First-principles data

| Formula | Space group | System | Method | Remark | Result |
|---|---|---|---|---|---|
| β-silicon carbide | - | Sn_{C} defect, 1 × 10^20 defects per cm^3, each with charge +3 and 3 unpaired electrons, no phonon scattering by free carriers | HSE06 (partly with r2SCAN force constants) + T-matrix and Boltzmann transport | the same calculation in r2SCAN missed its lab check on dopants that give free carriers; the defect's scattering is probably a little low; leaves out scattering by the defect's spin or reorientation; from a small supercell, whose images affect the defect strongly | ⟨τph-def⁻¹⟩ at 2 THz (IFC perturbation only) 0.33 ns⁻¹; ⟨τph-def⁻¹⟩ at 3 THz (IFC perturbation only) 1.7 ns⁻¹; ⟨τph-def⁻¹⟩ at 4 THz (IFC perturbation only) 6.7 ns⁻¹; ⟨τph-def⁻¹⟩ at 6 THz (IFC perturbation only) 260 ns⁻¹; ⟨τph-def⁻¹⟩ at 8 THz (IFC perturbation only) 180 ns⁻¹; ⟨τph-def⁻¹⟩ at 12 THz (IFC perturbation only) 130 ns⁻¹ |
| indium gallium zinc oxide | R3m | Y_{In} defect, ordered cell, neutral defect density 1e20 cm⁻³ | r2SCAN + T-matrix and Boltzmann transport | this method missed its lab check; the real, disordered material conducts heat much less well | ⟨τph-def⁻¹⟩ at 2 THz (IFC perturbation only) 1.8 ns⁻¹ |
| zinc selenide | - | C_{Se} defect, [defect] = 1×10²⁰ cm⁻³, q = -2, ignoring scattering from mobile carriers | PBEsol (partly with r2SCAN force constants) + T-matrix and Boltzmann transport | the same calculation in r2SCAN missed its lab check on dopants that give free carriers; the defect's scattering is probably a little low | ⟨τph-def⁻¹⟩ at 0.5 THz (IFC perturbation only) 0.032 ns⁻¹; ⟨τph-def⁻¹⟩ at 1 THz (IFC perturbation only) 0.61 ns⁻¹; ⟨τph-def⁻¹⟩ at 1.5 THz (IFC perturbation only) 9.5 ns⁻¹; ⟨τph-def⁻¹⟩ at 2 THz (IFC perturbation only) 63 ns⁻¹; ⟨τph-def⁻¹⟩ at 3 THz (IFC perturbation only) 72 ns⁻¹ |
| rutile tin dioxide | - | Ni_{i} defect, 1 × 10^20 defects per cm^3, each with charge +2 and 2 unpaired electrons, no phonon scattering by free carriers | HSE06 (partly with r2SCAN force constants) + T-matrix and Boltzmann transport | the same calculation in r2SCAN missed its lab check on dopants that give free carriers; the defect's scattering is probably a little low; leaves out scattering by the defect's spin or reorientation | ⟨τph-def⁻¹⟩ at 1.5 THz (IFC perturbation only) 1.8 ns⁻¹; ⟨τph-def⁻¹⟩ at 2 THz (IFC perturbation only) 7.3 ns⁻¹; ⟨τph-def⁻¹⟩ at 3 THz (IFC perturbation only) 49 ns⁻¹; ⟨τph-def⁻¹⟩ at 4 THz (IFC perturbation only) 68 ns⁻¹; ⟨τph-def⁻¹⟩ at 6 THz (IFC perturbation only) 100 ns⁻¹; ⟨τph-def⁻¹⟩ at 8 THz (IFC perturbation only) 120 ns⁻¹ |
| tetragonal germanium dioxide | - | W_{Ge} defect, 1 × 10²⁰ cm⁻³ defects in the +1 charge state, 1 unpaired electron each, excluding scattering by free carriers | r2SCAN + T-matrix and Boltzmann transport | this method missed its lab check on dopants that give free carriers; the defect's scattering is probably a little low; leaves out scattering by the defect's spin or reorientation | ⟨τph-def⁻¹⟩ at 1.5 THz (IFC perturbation only) 0.14 ns⁻¹; ⟨τph-def⁻¹⟩ at 2 THz (IFC perturbation only) 0.36 ns⁻¹; ⟨τph-def⁻¹⟩ at 3 THz (IFC perturbation only) 1.7 ns⁻¹; ⟨τph-def⁻¹⟩ at 4 THz (IFC perturbation only) 12 ns⁻¹; ⟨τph-def⁻¹⟩ at 6 THz (IFC perturbation only) 28 ns⁻¹; ⟨τph-def⁻¹⟩ at 8 THz (IFC perturbation only) 22 ns⁻¹ |
| zinc-blende GaAs | F-43m | interstitial B, charge -1, no free-carrier scattering, 1e20 defects/cm³ | r2SCAN + T-matrix and Boltzmann transport | this method missed its lab check on dopants that give free carriers; the defect's scattering is probably a little low | ⟨τph-def⁻¹⟩ at 0.5 THz (IFC perturbation only) 0.27 ns⁻¹; ⟨τph-def⁻¹⟩ at 1 THz (IFC perturbation only) 7.5 ns⁻¹; ⟨τph-def⁻¹⟩ at 1.5 THz (IFC perturbation only) 82 ns⁻¹; ⟨τph-def⁻¹⟩ at 2 THz (IFC perturbation only) 110 ns⁻¹; ⟨τph-def⁻¹⟩ at 3 THz (IFC perturbation only) 120 ns⁻¹; ⟨τph-def⁻¹⟩ at 4 THz (IFC perturbation only) 88 ns⁻¹ |